Computed values

PBEsol gives Ca2Al3 (space group Immm) a resistivity ρ at 300 K of 21.4 μΩ cm. rSCAN gives Ti₂PtAuIn₂ (space group P6̄m2, hexagonal) a D(E) averaged from about 0.2 eV below to about 0.2 eV above EF of 0.762 states/eV per atom. r2SCAN gives Cu₂Al₂SeS₃ (space group C2, monoclinic) (remark: without LO-TO splitting) an ω_max(Γ) of 437 1/cm. SCAN+rVV10 predicts that Rb₂InScS₄ (space group P3̄m1, trigonal) has an electron band mass of 0.91 m_e. PBEsol predicts that Co₈SiGe₃ (space group Pm3̄m, cubic) has a D(E) averaged from about 0.4 eV below to about 0.4 eV above EF of 1.565 states/eV per atom, a maximum zone-centre vibrational frequency of the computational cell of 420.0 1/cm and an E_mix (ref. Co₂Si and Co₂Ge, both Fm3̄m) of -0.751 meV per atom. HSE06 predicts that ZrIrCu (space group Cmcm, orthorhombic) (at 5 GPa) (remark: without LO-TO splitting) has an ω_max(Γ) of 245 1/cm. r²SCAN+D3(BJ) predicts that AtCl₃ (space group Cmc2₁, orthorhombic) (sheared by +5.4% between the [100] and [001] axes) (remark: without LO-TO splitting) has an ω_max(Γ) of 319 1/cm. r2SCAN gives Cd₂Hg₂S₃Te (space group Pc, monoclinic) an electron band mass of 0.07 m_e. WC gives Mg₃ZnS₄ (space group R3̄m, rhombohedral) a ΔHf of -1.31 eV/atom. r2SCAN gives ZnAgSb (space group P4/nmm, tetragonal) a D(E) averaged from about 0.2 eV below to about 0.2 eV above EF of 0.322 states/eV per atom. r²SCAN+rVV10 gives BN (space group P6̄m2, hexagonal) (-4.5% [11̄00] uniaxial strain, lateral dimensions fixed) a lowest zone-centre optic mode frequency (negative when imaginary) of 44.47 1/cm. vdW-DF-cx gives MoIr₄Al₃ (space group P4/mmm, tetragonal) a D(E) averaged from about 0.2 eV below to about 0.2 eV above EF of 0.708 states/eV per atom. LDA predicts that AsS₂ (space group C2, monoclinic) (remark: doubtful: it relaxed to a cell whose proportions differ from the given one's by over 8%) has a theoretical VBM–CBM gap of 0.78 eV. DD-RSH-CAM predicts that CuAgZnGeS4 (space group I-4) has a theoretical VBM–CBM gap of 2.06 eV. GW (G0W0@r²SCAN) predicts that Cs₂SrZn₂S₄ (space group C2/m, monoclinic) has a theoretical VBM–CBM gap of 4.00 eV. PBEsol gives WZnAl₂ (space group I4̄m2, tetragonal) ((001) biaxial strain, ε = +2%) an average volume per atom of 14.8 A^3/atom.